At the GGA-PBEsol level, the rubidium cadmium arsenide RbCdAs (P4/nmm, tetragonal) (in the unit cell of KCdAs) shows a mean nearest-neighbour (NN) spacing of 2.981 Å and a mean Rb-site bond distance (CN = 9) of 3.497 Å. According to HSE06, K5H4F (R-3m, rhombohedral) (applied [0001]–[11-20] shear of +3.6%) has a mean nearest-neighbour (NN) spacing of 2.752 Å, a shortest bond length from K to its first coordination sphere of 2.703 Å and a longest K–neighbour distance in the first coordination sphere of 2.863 Å. According to GGA-PBEsol, the Ca-Ni compound Ca2Ni (I4/mcm, tetragonal) (in the unit cell of Ca2Rh) has a mean nearest-neighbour (NN) spacing of 2.974 Å and a mean Ni-site bond distance (CN = 10) of 2.995 Å. According to r²SCAN, LiZrPdGa (F-43m) (on the lattice of LiZrPdAl) has a mean nearest-neighbour (NN) spacing of 2.744 Å and a mean Ga-site bond distance (CN = 8) of 2.744 Å.